At the DFT (PBEsol) level, interstitial Fe in beta-Ga2O3 (C2/m) (charge +3, 5 unpaired electrons) (remark: rough, as a distortion around the defect is nearly unstable) shows an on-site force constant of Fe along the softest direction of 14.2 eV/Å², an intermediate principal value of the onsite force-constant tensor Φ$_{ii}$ of the iron atom of 17.7 eV/Å² and an on-site spring constant k$_{max}$ of iron in the direction of greatest stiffness of 23.8 eV/Å².